* rhombohedral Na3Li3CdCl8 [#166]: r²SCAN electron mass (in the ab plane) 0.50 m_e, electron mass (along c) 0.59 m_e
* rhombohedral Sb2TeSe2 [#160]: r2SCAN+rVV10 electron mass (in the ab plane) 0.34 m_e, electron mass (along c) 0.50 m_e
* Cs2RbNbTe4 [I-42m]: r2SCAN+rVV10 electron mass (in the ab plane) 0.86 m_e, electron mass (along c) 1.2 m_e
* LiPmGeO4 [Pbcn]: r²SCAN electron mass (along a) 0.43 m_e, electron mass (along b) 0.48 m_e, electron mass (along c) 0.57 m_e
* orthorhombic BaPb3S4 [#65]: r2SCAN+rVV10 electron mass (along c) 0.15 m_e, electron mass (along a) 0.16 m_e, electron mass (along b) 0.75 m_e
* rhombohedral TlCd3(CO3)4 [#155]: r²SCAN electron mass (in the ab plane) 6.0 m_e, electron mass (along c) 14 m_e
* tetragonal Ag2MgF4 [#139]: r²SCAN electron mass (in the ab plane) 0.52 m_e, electron mass (along c) 0.47 m_e
* AsTeCl [P3m1]: r2SCAN+rVV10 electron mass (in the ab plane) 0.17 m_e, electron mass (along c) 0.68 m_e
* NaH3F4 [R-3c]: r²SCAN electron mass (in the ab plane) 0.58 m_e, electron mass (along c) 0.64 m_e
* monoclinic C11H18O3 [#4]: r2SCAN+rVV10 electron mass (along a) 2.4 m_e, electron mass (along b) 2.4 m_e, electron mass (normal to the ab plane) 46 m_e
* triclinic Sr2Cr3O8 [#2]: r2SCAN+U electron mass (at 14° from [01−1]) 2.1 m_e, electron mass (at 6° from [10−1]) 6.6 m_e, electron mass (at 14° from [110]) 8.8 m_e
* monoclinic C6H22N2O6P2 [#14]: r2SCAN+rVV10 electron mass (at 4° from a) 1.7 m_e, electron mass (along b) 2.2 m_e, electron mass (at 4° from the normal to the ab plane) 8.0 m_e